Simulation summary

compound	symmetry	case	functional	result
rhombohedral gallium nitride	R3̄m, rhombohedral	-	DFT-PBEsol	lattice constant a 3.147 Å; lattice constant c 16.60 Å
orthorhombic WRuO₄	Cmmm, orthorhombic	-	DFT-r2SCAN	lattice constant a 6.764 Å; lattice constant b 6.859 Å; lattice constant c 2.826 Å
Ge2SSe	Pmc21	-	rev-vdW-DF2	lattice constant a 3.788 Å; lattice constant b 4.341 Å; lattice constant c 10.79 Å; density 4.799 g/cm³; mean distance to the nearest neighbour 2.486 Å; mean spacing of the layers 5.393 Å
tetragonal Cs₂SnBr₂I₄	I4/mmm, tetragonal	Te(Br), sublattice concentration 1/8	DFT-PBE	lattice constant a 8.441 Å; lattice constant c 11.51 Å; mean distance from the doped site to its nearest neighbour 2.875 Å; change in volume per atom -0.681 %